Calculated properties

compound	case	theory	remark	result
clean W(110) surface	reaction Mo(NMe2)4 → Mo(NMe2)3* + NMe2* (Mo(NMe2)4 = tetrakis(dimethylamido)molybdenum) at a full inhibitor layer of acetic acid (bound by AcOH → C2H3O2* + ½ H2; 7.4 per nm²), 1.48 nm² supercell, gas pressure 10 Pa	transition-state theory on optB88-vdW//r²SCAN+rVV10	not checked against measurements; from a constrained structure, not a true saddle; the final products' energy is unknown; the inhibitors move aside, over an unknown barrier; with estimated vibrations	log10(net TOF / s⁻¹) at 150 °C, without competing reactions -95.7; log10(net TOF / s⁻¹) at 250 °C, without competing reactions -78.6; log10(net TOF / s⁻¹) at 350 °C, without competing reactions -66.9
amorphous HfO2 with 6.7 OH per nm²	reaction O-H* + WCl5 → O-WCl4* + HCl, 1.19 nm² cell, gas at 10 Pa	transition-state theory on ωB97M-V//r²SCAN+rVV10	r2SCAN+rVV10 missed its lab check on sticking probabilities; a higher saddle may lie on the way; includes a rearrangement of the surface; one patch of a glass that a learned potential made; other bonds change too; the saddle may be that of another motion; with estimated vibrations	log10(net TOF / s⁻¹) at 150 °C, without competing reactions 0.8; log10(net TOF / s⁻¹) at 250 °C, without competing reactions 3.2; log10(net TOF / s⁻¹) at 350 °C, without competing reactions 4.0; log10(net TOF / s⁻¹) at 450 °C, without competing reactions 4.0
bare Mo(110)	reaction Ru(tmm)(CO)3 → Ru(tmm)(CO)2* + CO* (Ru(tmm)(CO)3 = tricarbonyl(trimethylenemethane)ruthenium) at a full inhibitor layer of 3-hexyne (bound by hexyne → C6H9* + ½ H2; 3.3 per nm²), 1.54 nm² cell, gas at 10 Pa	transition-state theory on r²SCAN+rVV10	not checked against measurements; from a constrained structure, not a true saddle; with estimated vibrations	log10(net TOF / s⁻¹) at 150 °C, without competing reactions -17.5; log10(net TOF / s⁻¹) at 250 °C, without competing reactions -14.7; log10(net TOF / s⁻¹) at 350 °C, without competing reactions -12.8
a-SiO2 slab with 4.1 surface OH per nm²	reaction Ru(tmm)(CO)3 → Ru(tmm)(CO)2* + CO (Ru(tmm)(CO)3 = tricarbonyl(trimethylenemethane)ruthenium), 1.45 nm² supercell, gas pressure 10 Pa	transition-state theory on ωB97M-V//r²SCAN+rVV10	r2SCAN+rVV10 missed its lab check on sticking probabilities; one patch of a glass that a learned potential made; the adsorbed and transition states count from slightly different forms of the surface; the saddle may be that of another motion; the slab has a lower form; with estimated vibrations	log10(net TOF / s⁻¹) at 150 °C, without competing reactions -12.0; log10(net TOF / s⁻¹) at 250 °C, without competing reactions -10.1; log10(net TOF / s⁻¹) at 350 °C, without competing reactions -8.7; log10(net TOF / s⁻¹) at 450 °C, without competing reactions -7.7
amorphous WO3 slab with a surface OH density of 4.1 per nm², modeling the native oxide on tungsten	reaction O-[C5H13O2Si]* + Hf(NMe2)4 → O-Hf(NMe2)3* + [C5H13O2Si]NMe2 (Hf(NMe2)4 = tetrakis(dimethylamido)hafnium) at a full inhibitor layer of trimethoxy(propyl)silane (bound by Si(nPr)(OMe)3 + H* → SiC5H13O2* + CH4O; 2.0 per nm²), less one molecule per cell,, 1.46 nm² supercell, gas pressure 10 Pa	transition-state theory on optB88-vdW//r²SCAN+rVV10	not checked against measurements; from a constrained structure, not a true saddle; one patch of a glass that a learned potential made; the separated products may be too high; with estimated vibrations	log10(net TOF / s⁻¹) at 150 °C, without competing reactions -11.1; log10(net TOF / s⁻¹) at 250 °C, without competing reactions -9.5; log10(net TOF / s⁻¹) at 350 °C, without competing reactions -8.9
a-Al2O3 slab with 7.2 surface OH per nm²	reaction [C2H5S]* + MoO2Cl2 → Cl* + [C2H5S]MoO2Cl at a full inhibitor layer of ethanethiol (bound by EtSH + OH* → C2H5S* + H2O; 4.5 per nm²), less one molecule per cell,, 1.11 nm² supercell, gas pressure 10 Pa	transition-state theory on ωB97M-V//r²SCAN+rVV10	not checked against measurements; one patch of a glass that a learned potential made; the slab has a lower form; with estimated vibrations	log10(net TOF / s⁻¹) at 250 °C, without competing reactions 2.3; log10(net TOF / s⁻¹) at 400 °C, without competing reactions 1.4; log10(net TOF / s⁻¹) at 550 °C, without competing reactions 0.8
Cu2O(100) surface bearing 5.6 bridging OH groups per nm², representing the native oxide of copper	reaction [C2H5O]* + Ru(EtCp)2 → EtCp* + [C2H5O]Ru(EtCp) (Ru(EtCp)2 = bis(ethylcyclopentadienyl)ruthenium) at a full inhibitor layer of ethanol (bound by EtOH + OH* → C2H5O* + H2O; 5.6 per nm²), less one molecule per cell,, 1.43 nm² supercell, gas pressure 10 Pa	transition-state theory on rev-vdW-DF2//r²SCAN+rVV10	not checked against measurements; from a constrained structure, not a true saddle; the final products' energy is unknown; with estimated vibrations	log10(net TOF / s⁻¹) at 150 °C, without competing reactions -51.1; log10(net TOF / s⁻¹) at 250 °C, without competing reactions -41.4; log10(net TOF / s⁻¹) at 350 °C, without competing reactions -34.8
amorphous Si3N4 with 4.3 NH2 and 4.3 NH per nm²	reaction N-H* + MoOF4 → N-MoOF3* + HF at a full inhibitor layer of acetylacetone (enol) (bound by Hacac + NH2* → C5H7O2* + NH3; 3.4 per nm²), 1.16 nm² cell, gas at 10 Pa	transition-state theory on rev-vdW-DF2//r²SCAN+rVV10	not checked against measurements; from a constrained structure, not a true saddle; its edge-sharing tetrahedra may be unusually reactive; one patch of a glass that a learned potential made; the slab has a lower form; with estimated vibrations	log10(net TOF / s⁻¹) at 250 °C, without competing reactions -7.4; log10(net TOF / s⁻¹) at 400 °C, without competing reactions -5.5; log10(net TOF / s⁻¹) at 550 °C, without competing reactions -4.2
a-Ta2O5 slab with 4.7 surface OH per nm²	reaction [C2H3O2]* + MoO2Cl2 → Cl* + [C2H3O2]MoO2Cl* at a full inhibitor layer of acetic acid (bound by AcOH + OH* → C2H3O2* + H2O; 3.9 per nm²), 1.27 nm² supercell, gas pressure 10 Pa	transition-state theory on rev-vdW-DF2//r²SCAN+rVV10	not checked against measurements; a lower path may exist; from a constrained structure, not a true saddle; in the adsorbed product the ligand only bridges to the surface; one patch of a glass that a learned potential made; the product can fall back, so it assumes a further step that takes 1 s; the reference layer relaxed to a lower form; the slab has a lower form; the top may be a constrained point on the way into the layer; with estimated vibrations	log10(net TOF / s⁻¹) at 250 °C, without competing reactions -10.0; log10(net TOF / s⁻¹) at 400 °C, without competing reactions -11.1; log10(net TOF / s⁻¹) at 550 °C, without competing reactions -11.8
bare Cu(111)	reaction SiMe3(NMe2) → C5H14NSi* + H* (by C-H scission; SiMe3(NMe2) = (dimethylamino)trimethylsilane), 0.88 nm² cell, gas at 10 Pa	transition-state theory on optB88-vdW//r²SCAN+rVV10	r2SCAN+rVV10 missed its lab check on sticking probabilities; assumes that the H is carried off	log10(net TOF / s⁻¹) at 150 °C, without competing reactions -1.3; log10(net TOF / s⁻¹) at 250 °C, without competing reactions -1.2; log10(net TOF / s⁻¹) at 350 °C, without competing reactions -1.1; log10(net TOF / s⁻¹) at 450 °C, without competing reactions -1.0
hydroxylated monoclinic ZrO2(-111), with 4.5 bridging OH per nm²	reaction O-[C4H12NSi]* + HfCl4 → O-HfCl3* + [C4H12NSi]Cl* at a full inhibitor layer of bis(dimethylamino)dimethylsilane (bound by SiMe2(NMe2)2 + H* → SiC4H12N* + C2H7N; 2.3 per nm²), less one molecule per cell,, 1.33 nm² cell, gas at 10 Pa	transition-state theory on ωB97M-V//r²SCAN+rVV10	not checked against measurements; the product can fall back, so it assumes a further step that takes 1 s; with estimated vibrations	log10(net TOF / s⁻¹) at 150 °C, without competing reactions -18.0; log10(net TOF / s⁻¹) at 250 °C, without competing reactions -14.5; log10(net TOF / s⁻¹) at 350 °C, without competing reactions -12.2
a-TiO2 slab with 4.1 surface OH per nm²	reaction Hf(OiPr)4 → Hf(OiPr)3* + OiPr* (Hf(OiPr)4 = tetraisopropoxohafnium), 1.46 nm² supercell, gas pressure 10 Pa	transition-state theory on ωB97M-V//r²SCAN+rVV10	r2SCAN+rVV10 missed its lab check on sticking probabilities; a lower path may exist; one patch of a glass that a learned potential made; the product can fall back, so it assumes a further step that takes 1 s	log10(net TOF / s⁻¹) at 150 °C, without competing reactions -6.2; log10(net TOF / s⁻¹) at 250 °C, without competing reactions -4.7; log10(net TOF / s⁻¹) at 350 °C, without competing reactions -3.7; log10(net TOF / s⁻¹) at 450 °C, without competing reactions -3.0
bare (100) face of TiN	reaction [CH3O]* + Ru(dmbd)(CO)3 → [CH3O]Ru(dmbd)(CO)2* + CO (Ru(dmbd)(CO)3 = tricarbonyl(2,3-dimethylbutadiene)ruthenium) at a full inhibitor layer of trimethoxy(propyl)silane (bound by Si(nPr)(OMe)3 → SiC5H13O2* + CH3O*; 1.7 per nm²), less one molecule per cell,, 1.78 nm² supercell, gas pressure 10 Pa	transition-state theory on r²SCAN+rVV10	not checked against measurements; a spectator ligand has slipped on or left its metal; from a constrained structure, not a true saddle; its electronic state is in doubt; the constraint may raise the top; with estimated vibrations	log10(net TOF / s⁻¹) at 150 °C, without competing reactions -19.8; log10(net TOF / s⁻¹) at 250 °C, without competing reactions -13.7; log10(net TOF / s⁻¹) at 350 °C, without competing reactions -11.6
clean Ru(0001) surface	reaction FC6H4NH2 → C6H5FN* + H* (by C-H scission), 1.01 nm² supercell, gas pressure 10 Pa	transition-state theory on optB88-vdW//r²SCAN+rVV10	r2SCAN+rVV10 missed its lab check on sticking probabilities; assumes that the H is carried off	log10(net TOF / s⁻¹) at 150 °C, without competing reactions 3.5; log10(net TOF / s⁻¹) at 250 °C, without competing reactions 4.3; log10(net TOF / s⁻¹) at 350 °C, without competing reactions 4.3; log10(net TOF / s⁻¹) at 450 °C, without competing reactions 4.3
wurtzite CoO(0001) with 5.7 bridging OH per nm² (a model of native cobalt oxide)	reaction C5H7O2* + H* → Hacac at a full inhibitor layer of acetylacetone (enol) (bound by Hacac + OH* → C5H7O2* + H2O; 2.8 per nm²), simulation cell cross-section 1.40 nm²	transition-state theory on optB88-vdW//r²SCAN+rVV10	r2SCAN+rVV10 missed its lab check on layers' densities and losses; this method nearly closes the oxide's gap	log10(net TOF / s⁻¹) at 150 °C, without competing reactions -8.6; log10(net TOF / s⁻¹) at 250 °C, without competing reactions -3.4; log10(net TOF / s⁻¹) at 350 °C, without competing reactions 0.0; log10(net TOF / s⁻¹) at 450 °C, without competing reactions 2.2
clean Pt(111) surface	reaction Hf(NMe2)4 → Hf(NMe2)3* + NMe2* (Hf(NMe2)4 = tetrakis(dimethylamido)hafnium) at a full inhibitor layer of butanethiol (bound by BuSH → C4H9S* + ½ H2; 5.4 per nm²), 1.67 nm² supercell, gas pressure 10 Pa	transition-state theory on rev-vdW-DF2//r²SCAN+rVV10	not checked against measurements; a surface atom is drawn up, over an unknown barrier; from a constrained structure, not a true saddle; the final products' energy is unknown; with estimated vibrations	log10(net TOF / s⁻¹) at 150 °C, without competing reactions -46.5; log10(net TOF / s⁻¹) at 250 °C, without competing reactions -39.0; log10(net TOF / s⁻¹) at 350 °C, without competing reactions -33.9
H-capped silicon (100)-(2×1) surface, one H on each atom of the dimers	reaction Si-H* + MoO2Cl2 → Si-MoO2Cl* + HCl at a full inhibitor layer of butylphosphonic acid (bound by BuPO3H2 + H* → PC4H10O3* + H2; 5.1 per nm²), 1.18 nm² supercell, gas pressure 10 Pa	transition-state theory on optB88-vdW//r²SCAN+rVV10	not checked against measurements; from a constrained structure, not a true saddle; other bonds change too; the final products' energy is unknown; with estimated vibrations	log10(net TOF / s⁻¹) at 250 °C, without competing reactions -41.0; log10(net TOF / s⁻¹) at 400 °C, without competing reactions -31.8; log10(net TOF / s⁻¹) at 550 °C, without competing reactions -25.9
clean Co(0001) surface	reaction Hf(NMe2)4 → Hf(NMe2)3* + NMe2* (Hf(NMe2)4 = tetrakis(dimethylamido)hafnium) at a full inhibitor layer of 3-hexyne (bound by hexyne → C6H9* + ½ H2; 3.4 per nm²), less one molecule per cell,, 1.47 nm² supercell, gas pressure 10 Pa	transition-state theory on optB88-vdW//r²SCAN+rVV10	not checked against measurements; from a constrained structure, not a true saddle; the product can fall back, so it assumes a further step that takes 1 s; with estimated vibrations	log10(net TOF / s⁻¹) at 150 °C, without competing reactions -25.5; log10(net TOF / s⁻¹) at 250 °C, without competing reactions -24.2; log10(net TOF / s⁻¹) at 350 °C, without competing reactions -23.3
amorphous InGaZnO4 with 6.9 OH per nm²	reaction O-H* + HfCl4 → O-HfCl3* + HCl at a full inhibitor layer of butanethiol (bound by BuSH + OH* → C4H9S* + H2O; 5.2 per nm²), 1.16 nm² cell, gas at 10 Pa	transition-state theory on rev-vdW-DF2//r²SCAN+rVV10	not checked against measurements; a higher saddle may lie on the way; from a constrained structure, not a true saddle; one patch of a glass that a learned potential made; the slab has a lower form; the true top may be higher; with estimated vibrations	log10(net TOF / s⁻¹) at 150 °C, without competing reactions -11.6; log10(net TOF / s⁻¹) at 250 °C, without competing reactions -9.8; log10(net TOF / s⁻¹) at 350 °C, without competing reactions -8.5
a-Si2N2O (NH2: 1.7 nm⁻², OH: 3.4 nm⁻², NH: 3.4 nm⁻²)	reaction O-H* + MoCl5 → O-MoCl4* + HCl at a full inhibitor layer of (dimethylamino)trimethylsilane (bound by SiMe3(NMe2) + H* → SiC3H9* + C2H7N; 2.5 per nm²), less one molecule per cell,, 1.18 nm² supercell, gas pressure 10 Pa	transition-state theory on optB88-vdW//r²SCAN+rVV10	not checked against measurements; an unconfirmed saddle; its edge-sharing tetrahedra may be unusually reactive; one patch of a glass that a learned potential made; the slab has a lower form; with estimated vibrations	log10(net TOF / s⁻¹) at 250 °C, without competing reactions -1.0; log10(net TOF / s⁻¹) at 400 °C, without competing reactions -1.5; log10(net TOF / s⁻¹) at 550 °C, without competing reactions -1.9